When a (1 0 0) slab of cubic CdSe8Zn7 (F-43m) (top layer half a layer of Zn, then 4 Se, from the bulk band edges) is calculated with r2SCAN, the electron affinity (EA) is 3.93 eV.

When rhombohedral AgBiS2 (R-3m) is calculated with r²SCAN with HSE06 band edges, the n-type pinning energy below the conduction band minimum is 0.51 eV.

When Tm on Sr's site in SrCuSeF (P4/nmm) (in the growth that favours it most) is calculated with r²SCAN with HSE06 band edges (remark: further charges may be stable), the formation energy (EF = Eg/2) is 1.80 eV.

We ran r2SCAN on a (21-34) slab of rhombohedral La3O6Rh (R-3) (top layer La3O6Rh, then La3O6Rh) and found that its E_surf is 1.04 J/m^2.

We ran HSE06 on a K substitutional on Ba (KBa) in orthorhombic Ba2Bi2Zn (Ibam) and found that its trap level Et − Ev (0/-) is 0.01 eV and its trap depth Ec − Et (0/-) is 0.54 eV.

When a (1 0 1) slab of tetragonal Ca2Sb (I4/mmm) (top layer Ca, then Ca and Sb and, on the other side, top layer Ca, then Sb) is calculated with r²SCAN+rVV10, the mean E_surf is 0.76 J/m^2 and the mean surface stress (fxx + fyy)/2 (tension positive) is 0.3 N/m.

We ran r²SCAN+rVV10 with HSE06 band edges on a F substitutional on Te (FTe) in tetragonal BeCu2SiTe4 (I-42m) and found that its trap level Et − Ev (+/-) is 0.20 eV and its trap depth Ec − Et (+/-) is 0.62 eV.

We ran r2SCAN on the (111) surface of BaCa2(CO3)2F2 (Cmcm) (ending in O over O and CaC, from the bulk band edges) and found that its electron affinity (EA) is 0.84 eV.

When a (0 0 1) slab of monoclinic perovskite BiMnO3 (C2/c) (top layer half a layer of Mn, then O) is calculated with r2SCAN, the work function Φ is 3.48 eV.

We ran r²SCAN with HSE06 band edges on a Cl substitutional on O (ClO) in orthorhombic GeO4Sr2 (Fddd) and found that its ZPL energy for hole capture by the -1 charge state is 3.88 eV, its relaxation energy E_rel (hole capture, initial charge -1) is 1.29 eV, its mean phonon energy ħω for hole capture at q = -1 is 56 meV, its S (Huang–Rhys, lower bound) for h⁺ capture at q = -1 is 23.0, its classical activation energy for non-radiative capture of a hole by the defect with charge -1 is 1.30 eV and its peak emission energy Eem for hole capture at charge -1 (if radiative) is 2.59 eV.

We ran r²SCAN with HSE06 band edges on the Cd vacancy (VCd) in wurtz-stannite CdCu2S4Si (remark: further charges may be stable) and found that its no. of unpaired e⁻ (charge -1) is 1 and its no. of unpaired e⁻ (charge -2) is 0.00.

We ran r2SCAN on the (0001) surface of SnNbS2 (P63/mmc) (ending in S over Nb) and found that its work function Φ is 6.03 eV.